Formula  System  Theory  Remark  Infrared intensity (per cell, field normal to the surface) [km/mol]
(101) surface of α-cristobalite SiO2 with 4.9 Q³ silanols/nm²  band of the bend of CH bonded to two C and Hf (mixed with the C-C stretch of CH bonded to two C and Hf; the 4th highest in wavenumber of 6 such; 2 modes per cell) at the reacting site after the step O-Hf(C5H5)(NMe2)2* → O-HfH(C5H5)(NMe2)* + MeN=CH2 (earlier: HfCp(NMe2)3 binds at O-H and loses NMe2 as HNMe2), cell area 1.6 nm²  rev-vdW-DF2  not checked against measurements; the product may have lower forms  6.7
otherwise clean Si(001)-2×1  band of the Si-Si stretch of Si bonded to two Si (mixed with the motion of the slab's own bonds; one mode per cell) at the reacting site after the step SiH2* → Si* + H2(g) (bridging the two atoms of one dimer (Si and Si)), 2.4 nm² cell  r2SCAN+rVV10  not checked against measurements; this method's intensities are noisy on Si and Ge, and weak ones by twofold or more; the product may have lower forms  0.3